Compound; Symmetry; System; Functional; Average surface energy of the two slab faces [J/m^2]; Mean tensile surface stress τ (in-plane average) [N/m]
TaNbC; P3m1; (01-11) surface, ending in Nb over C and, on the other side, ending in Ta over C; DFT (r2SCAN); 2.58; 2.9
Zr5Ni4Al; P4/m; (1 1 0) face, outermost layer half a plane of ZrAl, subsurface Zr; DFT (r2SCAN); 2.15; 1.5